DFT results

PBEsol with the coupling to phonons run on MoTc4Si3 (space group #140) finished: γ = 34.67 mJ/(mol K²)
PBEsol with the coupling to phonons run on Sc4ZrP5 (space group #194) finished: γ = 11.67 mJ/(mol K²)
PBEsol with the coupling to phonons run on LiAl7 (space group #225) finished: γ = 9.39 mJ/(mol K²)
PBEsol with the coupling to phonons run on Mn3BeSi4 (space group #123) finished: γ = 11.71 mJ/(mol K²)
PBEsol with the coupling to phonons run on CaZn9Si2 (space group #141) finished: γ = 15.15 mJ/(mol K²)
PBEsol with the coupling to phonons run on Zr7N6H2 (space group R-3m) finished: γ = 15.22 mJ/(mol K²)
PBEsol with the coupling to phonons run on Ca2Hg11Pb5 (space group #156) finished: γ = 34.25 mJ/(mol K²)
PBEsol with the coupling to phonons run on ScMoC2 (space group #194) finished: γ = 19.85 mJ/(mol K²)
PBEsol with the coupling to phonons run on Zr2Nb4In (space group I4/mmm) finished: γ = 39.27 mJ/(mol K²)
PBEsol with the coupling to phonons run on BiSnSe3 (space group #11) finished: γ = 6.82 mJ/(mol K²)
PBEsol with the coupling to phonons run on AlB2-type calcium diboride finished: γ = 4.07 mJ/(mol K²)
PBEsol with the coupling to phonons run on TiNbRu2 (space group #225) finished: γ = 23.22 mJ/(mol K²)
PBEsol with the coupling to phonons run on Hf3Ti2TaN6 (space group Cm) (remark: relaxed again into space group C2/m) finished: γ = 23.95 mJ/(mol K²)
PBEsol with the coupling to phonons run on Li4RhH5 (space group #87) finished: γ = 5.40 mJ/(mol K²)
PBEsol with the coupling to phonons run on ScV2MoC3H (space group #160) finished: γ = 14.97 mJ/(mol K²)
PBEsol with the coupling to phonons run on Hf2ZrTiN4 (space group #166) finished: γ = 10.76 mJ/(mol K²)